Computed values

Crystal	Space group	Case	Theory	Remark	Result
HfZrO<sub>4</sub> (hafnium zirconate)	Pc, #7	Si<sub>Hf</sub>, ordered alloy, lowest-energy configuration for each charge state	HSE06	the supercell may bias an open shell's anisotropy; not checked against measurements	minimum principal component of the elastic dipole tensor, charge state +1, Fermi level at the valence band maximum (positive for expansion) 1.8 eV; P<sub>2</sub> (principal elastic dipole components ordered P<sub>1</sub> ≤ P<sub>2</sub> ≤ P<sub>3</sub>, positive = expansive), q = +1, E<sub>F</sub> = E<sub>VBM</sub> 9.4 eV; P<sub>1</sub> in the +1 charge state for E<sub>F</sub> = E<sub>v</sub> (elastic dipole principal values ordered P<sub>1</sub> ≥ P<sub>2</sub> ≥ P<sub>3</sub>, positive for dilatation of the crystal) 13.2 eV
cubic boron nitride	-	Co<sub>B</sub>, ground-state structure at each charge state q	r²SCAN	the spin is unsure; not checked against measurements	lowest principal elastic dipole moment at charge 0 (positive sign: defect expands the lattice) 14.5 eV; intermediate principal elastic dipole component, charge 0 (sign convention: positive = expansive) 23.7 eV; largest eigenvalue of the defect force-dipole tensor at charge 0 (positive when the defect expands the lattice) 23.7 eV
ferroelectric orthorhombic hafnium(IV) oxide	-	Al<sub>Hf</sub>, ground-state structure at each charge state q	HSE06	not checked against measurements	minimum principal component of the elastic dipole tensor, charge state -1, Fermi level at the valence band maximum (positive for expansion) -7.8 eV; P<sub>2</sub> (principal elastic dipole components ordered P<sub>1</sub> ≤ P<sub>2</sub> ≤ P<sub>3</sub>, positive = expansive), q = -1, E<sub>F</sub> = E<sub>VBM</sub> -5.5 eV; P<sub>1</sub> in the -1 charge state for E<sub>F</sub> = E<sub>v</sub> (elastic dipole principal values ordered P<sub>1</sub> ≥ P<sub>2</sub> ≥ P<sub>3</sub>, positive for dilatation of the crystal) 3.8 eV
corundum (aluminum(III) oxide)	-	C<sub>i</sub>, ground-state configuration along the migration path	r²SCAN	not checked against measurements	minimum principal component of the elastic dipole tensor, charge state -2, Fermi level at the valence band maximum (positive for expansion) 3.1 eV; P<sub>2</sub> (principal elastic dipole components ordered P<sub>1</sub> ≤ P<sub>2</sub> ≤ P<sub>3</sub>, positive = expansive), q = -2, E<sub>F</sub> = E<sub>VBM</sub> 32.9 eV; P<sub>1</sub> in the -2 charge state for E<sub>F</sub> = E<sub>v</sub> (elastic dipole principal values ordered P<sub>1</sub> ≥ P<sub>2</sub> ≥ P<sub>3</sub>, positive for dilatation of the crystal) 38.1 eV
4H-SiC	P63mc	B on C's site next to interstitial O, in its lowest form at each charge	r²SCAN	not checked against measurements	minimum principal component of the elastic dipole tensor, charge state +1, Fermi level at the valence band maximum (positive for expansion) 6.0 eV; P<sub>2</sub> (principal elastic dipole components ordered P<sub>1</sub> ≤ P<sub>2</sub> ≤ P<sub>3</sub>, positive = expansive), q = +1, E<sub>F</sub> = E<sub>VBM</sub> 18.0 eV; P<sub>1</sub> in the +1 charge state for E<sub>F</sub> = E<sub>v</sub> (elastic dipole principal values ordered P<sub>1</sub> ≥ P<sub>2</sub> ≥ P<sub>3</sub>, positive for dilatation of the crystal) 29.0 eV
alpha-quartz SiO2	P3221	Ga on Si's site, in its lowest form at each charge	HSEsol	not checked against measurements	minimum principal component of the elastic dipole tensor, charge state -1, Fermi level at the valence band maximum (positive for expansion) 0.4 eV; P<sub>2</sub> (principal elastic dipole components ordered P<sub>1</sub> ≤ P<sub>2</sub> ≤ P<sub>3</sub>, positive = expansive), q = -1, E<sub>F</sub> = E<sub>VBM</sub> 0.8 eV; P<sub>1</sub> in the -1 charge state for E<sub>F</sub> = E<sub>v</sub> (elastic dipole principal values ordered P<sub>1</sub> ≥ P<sub>2</sub> ≥ P<sub>3</sub>, positive for dilatation of the crystal) 4.5 eV
ZB gallium monoarsenide	-	Va<sub>As</sub>-Va<sub>Ga</sub> pair, ground-state structure at each charge state q	HSE06	-	minimum principal component of the elastic dipole tensor, charge state -2, Fermi level at the valence band maximum (positive for expansion) -18.3 eV; P<sub>2</sub> (principal elastic dipole components ordered P<sub>1</sub> ≤ P<sub>2</sub> ≤ P<sub>3</sub>, positive = expansive), q = -2, E<sub>F</sub> = E<sub>VBM</sub> -8.4 eV; P<sub>1</sub> in the -2 charge state for E<sub>F</sub> = E<sub>v</sub> (elastic dipole principal values ordered P<sub>1</sub> ≥ P<sub>2</sub> ≥ P<sub>3</sub>, positive for dilatation of the crystal) -6.7 eV
beta-Ga2O3	C2/m	interstitial O, in its lowest form at each charge	r²SCAN	not checked against measurements	minimum principal component of the elastic dipole tensor, charge state -2, Fermi level at the valence band maximum (positive for expansion) -1.8 eV; P<sub>2</sub> (principal elastic dipole components ordered P<sub>1</sub> ≤ P<sub>2</sub> ≤ P<sub>3</sub>, positive = expansive), q = -2, E<sub>F</sub> = E<sub>VBM</sub> 16.9 eV; P<sub>1</sub> in the -2 charge state for E<sub>F</sub> = E<sub>v</sub> (elastic dipole principal values ordered P<sub>1</sub> ≥ P<sub>2</sub> ≥ P<sub>3</sub>, positive for dilatation of the crystal) 23.7 eV
cubic zirconium(III) nitride	-	B<sub>i</sub>, ground-state configuration along the migration path	RPBE	a rival form or path lies close; not checked against measurements	algebraically smallest eigenvalue of P<sub>ij</sub>, the elastic dipole tensor (positive if the crystal expands) 12.4 eV; intermediate principal elastic dipole component (sign convention: positive = expansive) 25.0 eV; maximum eigenvalue of the elastic dipole tensor P<sub>ij</sub> (positive = expansive) 25.0 eV
wurtzite aluminium nitride	P6<sub>3</sub>mc, #186	B<sub>Al</sub>-O<sub>N</sub> pair, ground-state structure at each charge state q	DD-r²SCAN	not checked against measurements	lowest principal elastic dipole moment at charge 0 (positive sign: defect expands the lattice) -13.6 eV; intermediate principal elastic dipole component, charge 0 (sign convention: positive = expansive) -11.4 eV; largest eigenvalue of the defect force-dipole tensor at charge 0 (positive when the defect expands the lattice) 2.4 eV
cubic diindium trioxide	-	Al<sub>In</sub>-C<sub>O</sub> pair, ground-state structure at each charge state q	HSE06	not checked against measurements	minimum principal component of the elastic dipole tensor, charge state +2, Fermi level at the valence band maximum (positive for expansion) 2.8 eV; P<sub>2</sub> (principal elastic dipole components ordered P<sub>1</sub> ≤ P<sub>2</sub> ≤ P<sub>3</sub>, positive = expansive), q = +2, E<sub>F</sub> = E<sub>VBM</sub> 10.4 eV; P<sub>1</sub> in the +2 charge state for E<sub>F</sub> = E<sub>v</sub> (elastic dipole principal values ordered P<sub>1</sub> ≥ P<sub>2</sub> ≥ P<sub>3</sub>, positive for dilatation of the crystal) 19.3 eV
C (carbon)	Fd-3m, #227	Rh<sub>C</sub>, ground-state structure at each charge state q	DD-r²SCAN	the spin is unsure	minimum principal component of the elastic dipole tensor, charge state -1, Fermi level at the valence band maximum (positive for expansion) 25.7 eV; P<sub>2</sub> (principal elastic dipole components ordered P<sub>1</sub> ≤ P<sub>2</sub> ≤ P<sub>3</sub>, positive = expansive), q = -1, E<sub>F</sub> = E<sub>VBM</sub> 26.6 eV; P<sub>1</sub> in the -1 charge state for E<sub>F</sub> = E<sub>v</sub> (elastic dipole principal values ordered P<sub>1</sub> ≥ P<sub>2</sub> ≥ P<sub>3</sub>, positive for dilatation of the crystal) 60.6 eV
hexagonal lanthanum sesquioxide	P-3m1, #164	H<sub>i</sub>-H<sub>i</sub> pair, ground-state structure at each charge state q	DD-r²SCAN	not checked against measurements	lowest principal elastic dipole moment at charge 0 (positive sign: defect expands the lattice) 0.9 eV; intermediate principal elastic dipole component, charge 0 (sign convention: positive = expansive) 3.0 eV; largest eigenvalue of the defect force-dipole tensor at charge 0 (positive when the defect expands the lattice) 3.6 eV
monoclinic ZrO2	P21/c	Cl on O's site next to interstitial O, in its lowest form at each charge	r²SCAN	not checked against measurements	minimum principal component of the elastic dipole tensor, charge state +1, Fermi level at the valence band maximum (positive for expansion) 1.9 eV; P<sub>2</sub> (principal elastic dipole components ordered P<sub>1</sub> ≤ P<sub>2</sub> ≤ P<sub>3</sub>, positive = expansive), q = +1, E<sub>F</sub> = E<sub>VBM</sub> 7.7 eV; P<sub>1</sub> in the +1 charge state for E<sub>F</sub> = E<sub>v</sub> (elastic dipole principal values ordered P<sub>1</sub> ≥ P<sub>2</sub> ≥ P<sub>3</sub>, positive for dilatation of the crystal) 21.8 eV
CuAu-type InGaAs<sub>2</sub>	-	Va<sub>In</sub>-H<sub>i</sub> pair, ordered alloy, lowest-energy configuration for each charge state	HSE06	not checked against measurements	minimum principal component of the elastic dipole tensor, charge state -1, Fermi level at the valence band maximum (positive for expansion) -13.1 eV; P<sub>2</sub> (principal elastic dipole components ordered P<sub>1</sub> ≤ P<sub>2</sub> ≤ P<sub>3</sub>, positive = expansive), q = -1, E<sub>F</sub> = E<sub>VBM</sub> -6.9 eV; P<sub>1</sub> in the -1 charge state for E<sub>F</sub> = E<sub>v</sub> (elastic dipole principal values ordered P<sub>1</sub> ≥ P<sub>2</sub> ≥ P<sub>3</sub>, positive for dilatation of the crystal) -1.6 eV
elemental silicon-I	-	Si<sub>i</sub>, ground-state structure at each charge state q	r²SCAN	-	minimum principal component of the elastic dipole tensor, charge state -1, Fermi level at the valence band maximum (positive for expansion) -0.1 eV; P<sub>2</sub> (principal elastic dipole components ordered P<sub>1</sub> ≤ P<sub>2</sub> ≤ P<sub>3</sub>, positive = expansive), q = -1, E<sub>F</sub> = E<sub>VBM</sub> 8.1 eV; P<sub>1</sub> in the -1 charge state for E<sub>F</sub> = E<sub>v</sub> (elastic dipole principal values ordered P<sub>1</sub> ≥ P<sub>2</sub> ≥ P<sub>3</sub>, positive for dilatation of the crystal) 11.3 eV
sphalerite (zinc monosulfide)	-	H<sub>i</sub>, ground-state configuration along the migration path	HSE06	not checked against measurements	minimum principal component of the elastic dipole tensor, charge state +1, Fermi level at the valence band maximum (positive for expansion) 5.7 eV; P<sub>2</sub> (principal elastic dipole components ordered P<sub>1</sub> ≤ P<sub>2</sub> ≤ P<sub>3</sub>, positive = expansive), q = +1, E<sub>F</sub> = E<sub>VBM</sub> 5.7 eV; P<sub>1</sub> in the +1 charge state for E<sub>F</sub> = E<sub>v</sub> (elastic dipole principal values ordered P<sub>1</sub> ≥ P<sub>2</sub> ≥ P<sub>3</sub>, positive for dilatation of the crystal) 8.7 eV
Rh	Fm-3m	Au on Rh's site next to a vacancy of Rh, in the lowest form on its migration path	r²SCAN	the same calculation in PBEsol missed its lab check	algebraically smallest eigenvalue of P<sub>ij</sub>, the elastic dipole tensor (positive if the crystal expands) -3.3 eV; intermediate principal elastic dipole component (sign convention: positive = expansive) -2.3 eV; maximum eigenvalue of the elastic dipole tensor P<sub>ij</sub> (positive = expansive) -1.7 eV
cubic BAs	F-43m	vacancy of B, in its lowest form at each charge	DD-r²SCAN	not checked against measurements	minimum principal component of the elastic dipole tensor, charge state -2, Fermi level at the valence band maximum (positive for expansion) -8.6 eV; P<sub>2</sub> (principal elastic dipole components ordered P<sub>1</sub> ≤ P<sub>2</sub> ≤ P<sub>3</sub>, positive = expansive), q = -2, E<sub>F</sub> = E<sub>VBM</sub> 1.8 eV; P<sub>1</sub> in the -2 charge state for E<sub>F</sub> = E<sub>v</sub> (elastic dipole principal values ordered P<sub>1</sub> ≥ P<sub>2</sub> ≥ P<sub>3</sub>, positive for dilatation of the crystal) 2.7 eV
sinoite (disilicon dinitride oxide)	-	Mn<sub>i</sub>, ground-state configuration along the migration path	r²SCAN	the supercell may bias an open shell's anisotropy; not checked against measurements	minimum principal component of the elastic dipole tensor, charge state +2, Fermi level at the valence band maximum (positive for expansion) -10.0 eV; P<sub>2</sub> (principal elastic dipole components ordered P<sub>1</sub> ≤ P<sub>2</sub> ≤ P<sub>3</sub>, positive = expansive), q = +2, E<sub>F</sub> = E<sub>VBM</sub> -8.8 eV; P<sub>1</sub> in the +2 charge state for E<sub>F</sub> = E<sub>v</sub> (elastic dipole principal values ordered P<sub>1</sub> ≥ P<sub>2</sub> ≥ P<sub>3</sub>, positive for dilatation of the crystal) -6.8 eV
beta-trisilicon tetranitride	-	Sb<sub>N</sub>, ground-state structure at each charge state q	r²SCAN	not checked against measurements	minimum principal component of the elastic dipole tensor, charge state -2, Fermi level at the valence band maximum (positive for expansion) 8.7 eV; P<sub>2</sub> (principal elastic dipole components ordered P<sub>1</sub> ≤ P<sub>2</sub> ≤ P<sub>3</sub>, positive = expansive), q = -2, E<sub>F</sub> = E<sub>VBM</sub> 27.8 eV; P<sub>1</sub> in the -2 charge state for E<sub>F</sub> = E<sub>v</sub> (elastic dipole principal values ordered P<sub>1</sub> ≥ P<sub>2</sub> ≥ P<sub>3</sub>, positive for dilatation of the crystal) 36.6 eV
zinc blende gallium monophosphide	-	N<sub>P</sub>-H<sub>i</sub> pair, ground-state structure at each charge state q	r²SCAN	not checked against measurements	minimum principal component of the elastic dipole tensor, charge state -1, Fermi level at the valence band maximum (positive for expansion) -11.4 eV; P<sub>2</sub> (principal elastic dipole components ordered P<sub>1</sub> ≤ P<sub>2</sub> ≤ P<sub>3</sub>, positive = expansive), q = -1, E<sub>F</sub> = E<sub>VBM</sub> -9.7 eV; P<sub>1</sub> in the -1 charge state for E<sub>F</sub> = E<sub>v</sub> (elastic dipole principal values ordered P<sub>1</sub> ≥ P<sub>2</sub> ≥ P<sub>3</sub>, positive for dilatation of the crystal) -9.4 eV
diamond-cubic Ge	Fd-3m	interstitial In, in the lowest form on its migration path	r²SCAN	a rival form or path lies close; this method missed its lab check	minimum principal component of the elastic dipole tensor, charge state +1, Fermi level at the valence band maximum (positive for expansion) 11.7 eV; P<sub>2</sub> (principal elastic dipole components ordered P<sub>1</sub> ≤ P<sub>2</sub> ≤ P<sub>3</sub>, positive = expansive), q = +1, E<sub>F</sub> = E<sub>VBM</sub> 11.7 eV; P<sub>1</sub> in the +1 charge state for E<sub>F</sub> = E<sub>v</sub> (elastic dipole principal values ordered P<sub>1</sub> ≥ P<sub>2</sub> ≥ P<sub>3</sub>, positive for dilatation of the crystal) 18.0 eV
wurtzite gallium mononitride	-	Mg<sub>Ga</sub>-F<sub>i</sub> pair, ground-state structure at each charge state q	HSE06	not checked against measurements	lowest principal elastic dipole moment at charge 0 (positive sign: defect expands the lattice) 11.8 eV; intermediate principal elastic dipole component, charge 0 (sign convention: positive = expansive) 13.3 eV; largest eigenvalue of the defect force-dipole tensor at charge 0 (positive when the defect expands the lattice) 21.4 eV
hcp elemental ruthenium	P6<sub>3</sub>/mmc, #194	Ti<sub>Ru</sub>	PBEsol	this method missed its lab check	algebraically smallest eigenvalue of P<sub>ij</sub>, the elastic dipole tensor (positive if the crystal expands) 2.8 eV; intermediate principal elastic dipole component (sign convention: positive = expansive) 2.8 eV; maximum eigenvalue of the elastic dipole tensor P<sub>ij</sub> (positive = expansive) 5.1 eV
θ-CuAl2	I4/mcm	Rh on Cu's site	r²SCAN	not checked against measurements	algebraically smallest eigenvalue of P<sub>ij</sub>, the elastic dipole tensor (positive if the crystal expands) 2.2 eV; intermediate principal elastic dipole component (sign convention: positive = expansive) 2.2 eV; maximum eigenvalue of the elastic dipole tensor P<sub>ij</sub> (positive = expansive) 2.6 eV
zinc-blende SiGe	F-43m	vacancy of Ge, an ordered alloy, in its lowest form at each charge	r²SCAN	the same atoms are lower as another defect; the spin is unsure; not checked against measurements	lowest principal elastic dipole moment at charge 0 (positive sign: defect expands the lattice) -18.0 eV; intermediate principal elastic dipole component, charge 0 (sign convention: positive = expansive) -18.0 eV; largest eigenvalue of the defect force-dipole tensor at charge 0 (positive when the defect expands the lattice) 0.1 eV
InGaZnO<sub>4</sub> (indium gallium zinc oxide)	P2/m, #10	Ga<sub>i</sub>, ordered cation arrangement, most stable geometry at each charge q	DD-r²SCAN	the same atoms are lower as another defect; not checked against measurements	minimum principal component of the elastic dipole tensor, charge state +1, Fermi level at the valence band maximum (positive for expansion) 18.0 eV; P<sub>2</sub> (principal elastic dipole components ordered P<sub>1</sub> ≤ P<sub>2</sub> ≤ P<sub>3</sub>, positive = expansive), q = +1, E<sub>F</sub> = E<sub>VBM</sub> 19.6 eV; P<sub>1</sub> in the +1 charge state for E<sub>F</sub> = E<sub>v</sub> (elastic dipole principal values ordered P<sub>1</sub> ≥ P<sub>2</sub> ≥ P<sub>3</sub>, positive for dilatation of the crystal) 39.0 eV
zinc-blende InP	F-43m	interstitial Ru, in the lowest form on its migration path	r²SCAN	a rival form or path lies close; this method missed its lab check	lowest principal elastic dipole moment at charge 0 (positive sign: defect expands the lattice) 2.6 eV; intermediate principal elastic dipole component, charge 0 (sign convention: positive = expansive) 2.6 eV; largest eigenvalue of the defect force-dipole tensor at charge 0 (positive when the defect expands the lattice) 10.4 eV
anatase (titanium(IV) oxide)	-	Fe<sub>Ti</sub>, ground-state structure at each charge state q	HSE06	the supercell may bias an open shell's anisotropy; not checked against measurements	minimum principal component of the elastic dipole tensor, charge state -2, Fermi level at the valence band maximum (positive for expansion) 3.8 eV; P<sub>2</sub> (principal elastic dipole components ordered P<sub>1</sub> ≤ P<sub>2</sub> ≤ P<sub>3</sub>, positive = expansive), q = -2, E<sub>F</sub> = E<sub>VBM</sub> 11.8 eV; P<sub>1</sub> in the -2 charge state for E<sub>F</sub> = E<sub>v</sub> (elastic dipole principal values ordered P<sub>1</sub> ≥ P<sub>2</sub> ≥ P<sub>3</sub>, positive for dilatation of the crystal) 11.8 eV
cubic yttrium sesquioxide	Ia-3, #206	O<sub>i</sub>-O<sub>i</sub> pair, ground-state structure at each charge state q	HSE06	the supercell may bias an open shell's anisotropy; not checked against measurements	minimum principal component of the elastic dipole tensor, charge state +1, Fermi level at the valence band maximum (positive for expansion) 7.7 eV; P<sub>2</sub> (principal elastic dipole components ordered P<sub>1</sub> ≤ P<sub>2</sub> ≤ P<sub>3</sub>, positive = expansive), q = +1, E<sub>F</sub> = E<sub>VBM</sub> 18.2 eV; P<sub>1</sub> in the +1 charge state for E<sub>F</sub> = E<sub>v</sub> (elastic dipole principal values ordered P<sub>1</sub> ≥ P<sub>2</sub> ≥ P<sub>3</sub>, positive for dilatation of the crystal) 22.9 eV
wurtzite zinc monoxide	P6<sub>3</sub>mc, #186	Na<sub>Zn</sub>-Va<sub>O</sub> pair, ground-state structure at each charge state q	r²SCAN	not checked against measurements	minimum principal component of the elastic dipole tensor, charge state +1, Fermi level at the valence band maximum (positive for expansion) 10.7 eV; P<sub>2</sub> (principal elastic dipole components ordered P<sub>1</sub> ≤ P<sub>2</sub> ≤ P<sub>3</sub>, positive = expansive), q = +1, E<sub>F</sub> = E<sub>VBM</sub> 13.2 eV; P<sub>1</sub> in the +1 charge state for E<sub>F</sub> = E<sub>v</sub> (elastic dipole principal values ordered P<sub>1</sub> ≥ P<sub>2</sub> ≥ P<sub>3</sub>, positive for dilatation of the crystal) 13.4 eV